Simulation summary

LC-ωPBE-D3(BJ)/SMD//B3LYP-D4 predicts that the reaction of the SiGe model cluster GeH(SiH$_{3}$)(OH)-SiH$_{3}$ with OH⁻ and N(CH$_{3}$)$_{4}$⁺ in water that breaks the Ge–Si bond (3 further explicit waters, etchant at 1 mol/L, its parts already together, direct path with no adduct) (remark: this method missed its lab check; the change with temperature is unreliable; ωB97M-V's barriers for Ge and SiGe are far above those from measured etch rates) has a log10 of the Eyring rate constant per bond (s⁻¹) at 80 °C and 1 M preassociated etchant of -2.8. ωB97M-V/C-PCM//B3LYP-D4 predicts that the Si–H bond of SiH$_{2}$(NH$_{2}$)–H, a polysilazane or hydrogen-rich nitride cluster model, cleaved by HF$_{2}$⁻ in water (3 further explicit waters, etchant at 1 mol/L, associative path) (remark: this method missed its lab check; the change with temperature is unreliable; probably overstates the barrier, as another protonated group would leave first) has a base-10 logarithm of the per-bond Eyring rate in s⁻¹ at 80 °C and an etchant concentration of 1 mol L⁻¹ of 3.1. PBE0-D3(BJ)/SMD//B3LYP-D4 gives the aqueous cleavage of the Ga-O bond of Ga(OH)2(H2O)-OSn(OH)3 (a cluster model of an oxide of In, Ga, Zn or Sn, such as IGZO or ITO) by HF with H3O⁺ (3 further explicit waters, etchant at 1 mol/L, its parts already together, a path on which the metal first binds the new group) (remark: this method missed its lab check; the change with temperature is unreliable; the metal has fewer neighbors than in many solids, so may react far more easily than its film; the metal may hold too few waters; ωB97M-V's barriers on metals are below measured ones; forms with a further bridge, which can be much lower, were left out) a log10 of the Eyring rate constant per bond (s⁻¹) at 80 °C and 1 M preassociated etchant of 5.9. ωB97M-V/SMD//B3LYP-D4 gives the cleavage of the Ge–O bond by HF in water for the GeH$_{2}$(SiH$_{3}$)-OH cluster model of SiGe (3 further explicit waters, etchant at 1 mol/L, associative path) (remark: this method missed its lab check) a base-10 logarithm of the per-bond Eyring rate in s⁻¹ at 25 °C and an etchant concentration of 1 mol L⁻¹ of 2.0 and a log10 k$_{Eyring}$ (second order, per bond, k in L mol⁻¹ s⁻¹, dilute limit, 25 °C) of 2.0. PBE0-D3(BJ)/SMD//B3LYP-D4 gives the aqueous oxidation of the Si-Ge bond of Si(OH)3-GeH3 (a cluster model of SiGe) by H2O2 with HF (3 further explicit waters, etchant at 1 mol/L, its parts already together, multistep oxidation) (remark: this method missed its lab check; the change with temperature is unreliable; ωB97M-V's barriers for Ge and SiGe are far above those from measured etch rates) a log10 of the Eyring rate constant per bond (s⁻¹) at 80 °C and 1 M preassociated etchant of -0.7. LC-ωPBE-D3(BJ)/SMD//B3LYP-D4 gives H$_{3}$PO$_{4}$-induced Si–O scission of Si(OSiH$_{3}$)$_{2}$(NH$_{2}$)-OSiH$_{3}$ (SiON cluster model) in water (3 further explicit waters, etchant at 1 mol/L, associative path) (remark: this method missed its lab check; the change with temperature is unreliable; probably overstates the barrier, as another protonated group would leave first; rough, as its top isn't a saddle) a base-10 logarithm of the per-bond Eyring rate in s⁻¹ at 80 °C and an etchant concentration of 1 mol L⁻¹ of 5.3. LC-ωPBE-D3(BJ)/SMD//B3LYP-D4 predicts that the cleavage of the Si–Si bond in the Si cluster model SiH$_{2}$(SiH$_{3}$)-SiH$_{3}$ by aqueous OH⁻ (6 further explicit waters, etchant at 1 mol/L, associative path) (remark: this method missed its lab check; the change with temperature is unreliable) has a base-10 logarithm of the per-bond Eyring rate in s⁻¹ at 80 °C and an etchant concentration of 1 mol L⁻¹ of 0.7. LC-ωPBE-D3(BJ)/SMD//B3LYP-D4 gives the cleavage of the Zn–Se bond by H$_{3}$PO$_{4}$ in water for the Zn(OH)(H$_{2}$O)$_{2}$-SeH cluster model of ZnSe (3 further explicit waters, etchant at 1 mol/L, a path on which the metal first binds the new group) (remark: this method missed its lab check; the change with temperature is unreliable; the metal has fewer neighbors than in many solids, so may react far more easily than its film; the metal may hold too few waters; ωB97M-V's barriers on metals are below measured ones) a base-10 logarithm of the per-bond Eyring rate in s⁻¹ at 80 °C and an etchant concentration of 1 mol L⁻¹ of 4.8 and a base-10 logarithm of the per-bond Eyring rate in s⁻¹ at 160 °C and an etchant concentration of 1 mol L⁻¹ of 6.4. PBE0-D3(BJ)/SMD//B3LYP-D4 gives the NH$_{3}$-promoted aqueous-phase hydrolysis of the Ge-Si linkage in the Ge(OH)$_{3}$-SiH$_{3}$ cluster representing SiGe (3 further explicit waters, etchant at 1 mol/L, associative path) (remark: this method missed its lab check; the change with temperature is unreliable; ωB97M-V's barriers for Ge and SiGe are far above those from measured etch rates) a base-10 logarithm of the per-bond Eyring rate in s⁻¹ at 80 °C and an etchant concentration of 1 mol L⁻¹ of -5.7. PBE0-D3(BJ)/SMD//B3LYP-D4 gives Zn-O bond cleavage in Zn(OH)(H$_{2}$O)$_{2}$-OGa(OH)$_{2}$(H$_{2}$O) (a cluster model for In, Ga, Zn or Sn oxides such as IGZO or ITO) by aqueous H$_{3}$PO$_{4}$ (3 further explicit waters, etchant at 1 mol/L, a path on which the metal first binds the new group) (remark: this method missed its lab check; the change with temperature is unreliable; the metal has fewer neighbors than in many solids, so may react far more easily than its film; the metal may hold too few waters; ωB97M-V's barriers on metals are below measured ones; forms with a further bridge, which can be much lower, were left out) a base-10 logarithm of the per-bond Eyring rate in s⁻¹ at 80 °C and an etchant concentration of 1 mol L⁻¹ of 10.1 and a base-10 logarithm of the per-bond Eyring rate in s⁻¹ at 160 °C and an etchant concentration of 1 mol L⁻¹ of 10.3. LC-ωPBE-D3(BJ)/SMD//B3LYP-D4 predicts that the cleavage of the Si–Si bond in the Si cluster model SiH(SiH$_{3}$)$_{2}$-SiH$_{3}$ by aqueous OH⁻ (1 further explicit water, etchant at 1 mol/L, associative path) (remark: this method missed its lab check; the change with temperature is unreliable; with so few waters the barrier may be far off) has a base-10 logarithm of the per-bond Eyring rate in s⁻¹ at 80 °C and an etchant concentration of 1 mol L⁻¹ of 5.6. LC-ωPBE-D3(BJ)/SMD//B3LYP-D4 gives the wet-etch reaction in which liquid water breaks the Ge-Ge bond of germanium modeled as a Ge(GeH$_{3}$)(OH)$_{2}$-GeH$_{3}$ cluster (4 further explicit waters, in pure water, associative path) (remark: this method missed its lab check; the change with temperature is unreliable; ωB97M-V's barriers for Ge and SiGe are far above those from measured etch rates) a per-bond log10 TST rate (rate in s⁻¹) in water alone at T = 80 °C of -11.3 and a per-bond log10 TST rate (rate in s⁻¹) in water alone at T = 160 °C of -8.8. PBE0-D3(BJ)/SMD//B3LYP-D4 gives the cleavage of the Hf–O bond by H$_{3}$PO$_{4}$ in water for the Hf(OH)$_{3}$-OHf(OH)$_{3}$ cluster model of HfO$_{2}$ (no further explicit waters, etchant at 1 mol/L, a path on which the metal first binds the new group) (remark: this method missed its lab check; the change with temperature is unreliable; the metal has fewer neighbors than in many solids, so may react far more easily than its film; the metal may hold too few waters; ωB97M-V's barriers on metals are below measured ones; forms with a further bridge, which can be much lower, were left out) a base-10 logarithm of the per-bond Eyring rate in s⁻¹ at 80 °C and an etchant concentration of 1 mol L⁻¹ of 3.8 and a base-10 logarithm of the per-bond Eyring rate in s⁻¹ at 160 °C and an etchant concentration of 1 mol L⁻¹ of 5.4. LC-ωPBE-D3(BJ)/SMD//B3LYP-D4 predicts that aqueous HF$_{2}$⁻ attack on the Si-H bond in Si(CH$_{3}$)$_{3}$-H as a cluster model of hydrogen-rich SiC or SiCO (3 further explicit waters, etchant at 1 mol/L, direct path with no adduct) (remark: this method missed its lab check; the change with temperature is unreliable) has a base-10 logarithm of the per-bond Eyring rate in s⁻¹ at 80 °C and an etchant concentration of 1 mol L⁻¹ of -3.8. PBE0-D3(BJ)/SMD//B3LYP-D4 predicts that the aqueous cleavage of the Si-Ge bond of Si(OH)3-Ge(GeH3)3 (a cluster model of SiGe) by water (3 further explicit waters, in pure water, associative path) (remark: this method missed its lab check; the change with temperature is unreliable; ωB97M-V's barriers for Ge and SiGe are far above those from measured etch rates) has a per-bond log10 TST rate (rate in s⁻¹) in water alone at T = 80 °C of 2.6 and a per-bond log10 TST rate (rate in s⁻¹) in water alone at T = 160 °C of 2.8. r²SCAN-D4/SMD//B3LYP-D4 gives Si–N bond cleavage in Si(OH)F$_{2}$-NHSiH$_{3}$ (a silicon nitride cluster model) by HF$_{2}$⁻ with NH$_{4}$⁺ in aqueous solution (3 further explicit waters, etchant at 1 mol/L, its parts already together, associative path) (remark: this method missed its lab check; the change with temperature is unreliable; ωB97M-V's Si-N barriers are far below those from measured etch rates) a log10 of the Eyring rate constant per bond (s⁻¹) at 80 °C and 1 M preassociated etchant of 7.4.